We ran LAK on r²SCAN geometries on a Ga atom (neighbours O at 1.84, 1.85 and 1.86 Å; H at 1.59 Å; nearest metal Zn at 2.88 Å; 1.59 Å from the defect) at an O vacancy holding one H (charge -1; as H on metal; the missing O was bonded to 1 In and 2 Ga; nearest metals Ga at 1.6 Å, Ga at 1.8 Å, In at 2.3 Å, Zn at 3.2 Å and Zn at 3.2 Å) in low-density amorphous structure of InGaZnO₄ at 4.75 grams per cubic centimetre (remark: such values missed their lab check; a learned potential made the glass; metals trap two of the electrons, and in HSE06 such forms are almost never as stable as charge +1) and found that its ⁷¹Ga NMR quadrupolar coupling parameter C_Q is 12.8 MHz and its EFG asymmetry parameter η is 0.25.